Computed values

* PtGeTe in Pca21: r²SCAN total magnetic moment per atom 0.00 Bohr magnetons per atom
* LaMoN3 in R3c: r²SCAN total magnetic moment per atom 0.00 Bohr magnetons per atom
* triclinic (NO2)BF4 in P1: optB86b-vdW total magnetic moment per atom 0.00 Bohr magnetons per atom
* monoclinic IrSbS in P2_1/c: r²SCAN total magnetic moment per atom 0.00 Bohr magnetons per atom
* tetragonal LiSr2RhH6 in P4/mmm: PBEsol total magnetic moment per atom 0.00 Bohr magnetons per atom
* orthorhombic RbCu4Se3 in Cmcm: r²SCAN+rVV10 total magnetic moment per atom 0.00 Bohr magnetons per atom
* tetragonal ZrNiAl5 in P4/mmm: r²SCAN total magnetic moment per atom 0.00 Bohr magnetons per atom
* trigonal Y20Al19B18 in P321: r²SCAN total magnetic moment per atom 0.00 Bohr magnetons per atom
* rhombohedral InAlTe2 in R3m: HSE06+D3 total magnetic moment per atom 0.00 Bohr magnetons per atom
* PbClF in P-6m2: r²SCAN total magnetic moment per atom 0.00 Bohr magnetons per atom
* orthorhombic Y3Co2Ge3 in Cmcm: r²SCAN total magnetic moment per atom 0.00 Bohr magnetons per atom
* monoclinic Na2ZnGeS4 in C2/c: r²SCAN total magnetic moment per atom 0.00 Bohr magnetons per atom